First-principles data

Q: What does GGA-PBEsol give for CrAg$_{3}$S$_{4}$ (P$\bar{4}$3m, cubic)?
A: The calculated density is 4.116 g/cm³, the average nearest-neighbor distance is 2.299 Å, the unit-cell edge length a is 5.880 Å and the avg. NN distance at the S site (4 neighbors) is 2.392 Å.

Q: What does r²SCAN+rVV10 give for GeAs$_{4}$S$_{7}$ (P$\bar{3}$m1, trigonal)?
A: The calculated density is 4.102 g/cm³, the average nearest-neighbor distance is 2.540 Å, the unit-cell edge length a is 3.634 Å, the lattice parameter c is 21.12 Å and the avg. NN distance at the As site (6 neighbors) is 2.591 Å.

Q: What does GGA-PBEsol give for ZnLuAlSe$_{4}$ (I$\bar{4}$, tetragonal) (pressure: 4 GPa)?
A: The calculated density is 6.471 g/cm³, the average nearest-neighbor distance is 2.442 Å, the smallest first-neighbour distance of selenium is 2.382 Å, the longest Se bond length in the first coordination shell is 2.806 Å and the relative volume change is -18.98 %.

Q: What does GGA-PBEsol give for Fe$_{2}$MnB$_{2}$ (P4/mbm, tetragonal)?
A: The calculated density is 7.442 g/cm³, the average nearest-neighbor distance is 2.042 Å, the unit-cell edge length a is 5.520 Å, the lattice parameter c is 2.756 Å and the avg. NN distance at the Mn site (4 neighbors) is 2.200 Å.

Task: estimate the r²SCAN result for CuVO$_{3}$ (Im$\bar{3}$, cubic) ((001)-plane biaxial strain: -1%).
Answer: calculated density 5.827 g/cm³, average nearest-neighbor distance 1.930 Å, smallest first-neighbour distance of vanadium 1.885 Å, longest V bond length in the first coordination shell 1.909 Å and out-of-plane strain normal to (001) 0.710 %

Q: What does GGA-PBEsol give for CdGe2 (R-3m)?
A: The calculated density is 6.494 g/cm³, the average nearest-neighbor distance is 2.684 Å and the unit-cell edge length a is 3.935 Å.

Task: estimate the GGA-PBEsol result for GdSCl (P4/nmm, tetragonal).
Answer: calculated density 6.022 g/cm³, average nearest-neighbor distance 2.761 Å, unit-cell edge length a 4.116 Å, lattice parameter c 7.318 Å and avg. NN distance at the Cl site (8 neighbors) 2.875 Å

Task: estimate the r²SCAN result for Al4N3As (Cm).
Answer: calculated density 3.592 g/cm³, average nearest-neighbor distance 1.969 Å, unit-cell edge length a 12.17 Å, lattice constant b 3.327 Å, lattice parameter c 5.755 Å and conventional-cell β 116.8 deg